DFT results

[r²SCAN+rVV10] orthorhombic LiBi3O4Br2 (Amm2): calculated density = 7.59 g cm⁻³, energy above the lowest-energy combination of other phases = -48 meV/atom
[r²SCAN+U] orthorhombic PbFeF7 (Cmcm): calculated density = 5.16 g cm⁻³
[GGA-PBE] cubic FeRhSb (F-43m): calculated density = 8.36 g cm⁻³, energy above the lowest-energy combination of other phases = 212 meV/atom, cohesive energy = 4.54 eV/atom, total DOS at the Fermi energy = 1.09 per eV per atom
[r²SCAN] cubic Ba2AgIO6 (Fm-3m): calculated density = 6.63 g cm⁻³, energy above the lowest-energy combination of other phases = -16 meV/atom, cohesive energy = 4.18 eV/atom